Simulation summary

α-aluminium oxide in R3̄c, fluorine replacing oxygen, 1 in 24 by GGA-PBEsol -> energy of substitution 4.2 eV
Ge2 O6 Sn1 in C2/c, gallium replacing tin, 1 in 4 by GGA-PBEsol -> energy of substitution 1.7 eV
Ga2 In1 Sb3 in P3m1, tellurium replacing antimony (next to 3 Ga and 1 In), 1 in 12 by PET-MAD-S 1.6 (machine-learned potential) -> energy of substitution 0.0 eV
Sb4 Se3 Te3 in P1̄, tin replacing antimony (site 2 of 2), 1 in 12 by PET-OMAD-S (machine-learned potential) (remark: doubtful: it includes the strain energy of another functional's geometry) -> energy of substitution -0.3 eV
Mg5Au in R32, Pt substituting for Au, 1 in 4 by r²SCAN (remark: doubtful: it includes the strain energy of another functional's geometry) -> energy of substitution -0.7 eV
Cd3 S2 Te2 Zn1 in Cmm2, copper replacing zinc, 1 in 4 by MACE-MPA-0 (machine-learned potential) -> energy of substitution 1.0 eV
rock-salt sodium bromide in Fm3̄m, lead replacing sodium, 1 in 16 by PBE+D3(BJ) (remark: doubtful: it includes the strain energy of another functional's geometry) -> energy of substitution 4.1 eV
C4 Hf3 Zr1 in Pmmm, vanadium replacing zirconium, 1 in 4 by PET-MAD-S 1.6 (machine-learned potential) -> energy of substitution 1.6 eV
Ge3 Si5 in P3m1, antimony replacing silicon (site 3 of 5), 1 in 20 by DFT-LDA -> energy of substitution 0.9 eV
S3 Se1 Sn2 in R3̄m, tellurium replacing sulfur, 1 in 12 by PBEsol+D3 (remark: doubtful: it includes the strain energy of another functional's geometry) -> energy of substitution 0.9 eV
CaF2-type nickel disilicide, indium replacing silicon, 1 in 16 by PET-MAD-S 1.6 (machine-learned potential) -> energy of substitution 1.0 eV
aluminium nitride, gallium replacing aluminum, 1 in 24 by PBE+D3(BJ) (remark: doubtful: it includes the strain energy of another functional's geometry) -> energy of substitution 2.0 eV
Ca1 Pd5 Se1 in P4/mmm, indium replacing calcium, 1 in 4 by GGA-PBEsol -> energy of substitution 0.1 eV
Al1 Ga1 Sb2 in R3m, zinc replacing aluminum, 1 in 7 by DFT-LDA (remark: doubtful: it includes the strain energy of another functional's geometry) -> energy of substitution 0.8 eV
Ge3Si3N8 in R3, O substituting for N (next to 3 Si), 1 in 16 by r²SCAN (remark: doubtful: it includes the strain energy of another functional's geometry) -> energy of substitution 0.8 eV
copper indium disulfide in P6₃/mmc, zinc replacing indium, 1 in 8 by PBE+D3 (remark: doubtful: it includes the strain energy of another functional's geometry) -> energy of substitution 0.8 eV